First-principles data

We ran PBEsol+D3(BJ) on a SnSiO4(100) slab [P-421m] (6.7 Å film) (remark: doubtful: it includes the strain energy of another functional's geometry) and found that its surface energy γ is 1.47 J/m2. When the (111) facet of lanthanum hexaboride (LaB6) [Pm-3m] (11.9 Å film) is calculated with PW91 (remark: doubtful: it includes the strain energy of another functional's geometry), the surface energy γ is 1.53 J/m2. When an YAgIn(110) slab [I4mm] (9.9 Å film) is calculated with PET-OMat-S (machine-learned potential), the surface energy γ is 0.66 J/m2. When the (001) facet of titanium(IV) oxide (TiO2) [Pnma] (9.0 Å film) is calculated with WC (remark: doubtful: it includes the strain energy of another functional's geometry), the surface energy γ is 0.82 J/m2. Experimentally, TiO2 (rutile, P42/mnm) has a mean surface energy of 2.2 J/m² (surface enthalpy). When a Ba2Sn(010) slab [Pnma] (8.5 Å film) is calculated with MACE-MPA-0 (machine-learned potential), the surface energy γ is 0.41 J/m2. We ran SevenNet-l3i5 (machine-learned potential) on a Zn4SSeTe2(11-20) slab [P3m1] (6.1 Å film) and found that its surface energy γ is 0.21 J/m2. When a FePtNi2(110) slab [Pmmm] (8.5 Å film) is calculated with r2SCAN (remark: doubtful: it includes the strain energy of another functional's geometry), the surface energy γ is 1.91 J/m2. We ran LDA on a GaAl2P3(010) slab [Imm2] (17.5 Å film) and found that its surface energy γ is 1.12 J/m2.